## amorphous InGaZnO4, O atom (bonded to 1 In and 2 Ga; 3.95 Å from the defect) at interstitial H (charge +1; as a hydroxyl; nearest metals Zn at 2.5 Å, Ga at 2.5 Å, In at 2.6 Å, In at 3.4 Å and In at 3.4 Å)
HSE06 on r2SCAN geometries results
remark: such values missed their lab check; a learned potential made the glass
quadrupole coupling C_Q of ¹⁷O: 5.54 MHz